compound  space group  case  method  result
ordered Sn0.5Ge0.5  P6_3mc, hexagonal  neutral O_i, simulation box of 36 atoms  DFT (PBEsol)  density of states within about 0.4 eV of the Fermi level 0.077 states/eV per atom
CTe2Ti2  I4/mmm, tetragonal  As_Te, substituted fraction x = 1/10  r2SCAN+rVV10  density of states within about 0.4 eV of the Fermi level 0.559 states/eV per atom
MoNiSi  F-43m  Pd substituting for Ni, 1 in 8  DFT (PBE)  density of states within about 0.4 eV of the Fermi level 0.945 states/eV per atom; net spin moment of the cell 0.003 μB; largest spin moment on one atom 0.001 μB
ordered W0.5Mo0.5N  Pmm2, orthorhombic  S_N (next to 4 Mo and 2 W), 25% S doping  r2SCAN meta-GGA  density of states within about 0.4 eV of the Fermi level 0.527 states/eV per atom
Si2TaTi  P-6m2, hexagonal  neutral V_Ti, simulation box of 36 atoms  r2SCAN meta-GGA  density of states within about 0.4 eV of the Fermi level 0.540 states/eV per atom
IrO4Ti  Cmmm, orthorhombic  neutral V_O (next to 1 Ir and 2 Ti), simulation box of 24 atoms  PW91  density of states within about 0.4 eV of the Fermi level 0.409 states/eV per atom
In2SSi  R3m, rhombohedral  neutral In_Si, simulation box of 28 atoms  DFT (PBEsol)  density of states within about 0.4 eV of the Fermi level 0.243 states/eV per atom
HfReSi  P-62m, hexagonal  -  MS2  density of states within about 0.4 eV of the Fermi level 0.290 states/eV per atom
W2B  I4/mcm  Mo substituting for W, 1 in 16  r2SCAN+SOC  density of states within about 0.4 eV of the Fermi level 0.496 states/eV per atom
NbO6Sr2Ti  P4/mmm, tetragonal  Pb_Ti, substituted fraction x = 1/4  r2SCAN meta-GGA  density of states within about 0.4 eV of the Fermi level 0.170 states/eV per atom
Ge4PbPd8Sn3  Cm, monoclinic  -  DFT-LDA  density of states within about 0.4 eV of the Fermi level 0.279 states/eV per atom; energy of mixing from Pd2SnGe and Pd2PbGe in the Pmn21 structure 2.631 meV/atom
CoMn2Ni  Pmmm, orthorhombic  -  r2SCAN meta-GGA  density of states within about 0.4 eV of the Fermi level 1.385 states/eV per atom